First-principles data

Task: estimate the r²SCAN result for ordered Hf₀.₅Ti₀.₅Pd₃(20-21) surface in #194.
Answer: surface energy 2.01 J m⁻²

Q: What does r²SCAN give for CdZn(NH₂)F₃(110) surface in #36?
A: The surface energy is 0.38 J m⁻².